Simulation summary

| crystal | case | theory | remark | d$_{min}$(Ru–Al) [Å] | maximum Ru–Al bond length [Å] | lower end of the Ru–Ru bond-length range [Å] | Ru-Ru bond length (max) [Å] | shortest Ru(surface)–C(adsorbate) bond length [Å] | largest Ru(surface)–C(adsorbate) bond distance [Å] |
|---|---|---|---|---|---|---|---|---|---|
| clean (110) surface of RuAl | surface Ru atom (bonded to 6 Al and 4 Ru, and to 2 C of the adsorbate; 0.2 Å above the adsorbate-free surface's top heavy atom) beside intact adsorbed CoCp2, adsorbed at an areal density of 1.00/nm² | r2SCAN+rVV10 | partly dissociated, with a bond stretched by over 18%; may be in another magnetic state; at best metastable, as a reacted form is lower | 2.55 | 2.69 | 2.85 | 3.13 | 2.19 | 2.23 |